Computed values

crystal & system & theory & shortest N_ads–Ru_surf bond distance [angstrom] \\
\hline
NMe3 adsorbed on bare Ru(0001) & associative (non-dissociative) adsorption at 0.99 nm⁻² & rev-vdW-DF2 & 2.31 \\